DFT results

α-Al2O3 [R-3c], F on O's site next to Zr on Al's site, charge -1, spin 1/2, about C1 symmetry, nucleus: Al with 5 O at 1.81 to 2.06 Å, 2.67 Å from the atom with the most spin; r2SCAN on HSE06 geometries (remark: the isotropic part lacks core polarization); a$_{iso}$(²⁷Al): 147 MHz; ²⁷Al anisotropic hyperfine constant b (A∥ = a + 2b): 10.4 MHz
AlN, (Li$_\text{Al}$–H$_\text{i}$) defect complex, charge 0, spin 1/2, about Cs symmetry, nucleus: Al with 4 N at 1.87 to 1.89 Å, 1.89 Å from the atom with the most spin, mean of 2 alike; hybrid DFT (HSE06) (remark: the isotropic part lacks core polarization); a$_{iso}$(²⁷Al): -28.0 MHz; ²⁷Al anisotropic hyperfine constant b (A∥ = a + 2b): 1.05 MHz